DFT results

ScLu₃Sb₄ (space group No. 221), uniaxial strain ∥ [111]: +3%
functional: r2SCAN+rVV10
reflectance R at λ = 589 nm: 41.05 %
589 nm refractive index: 3.634
k (589 nm): 1.784
193 nm refractive index: 1.502
k (193 nm): 1.971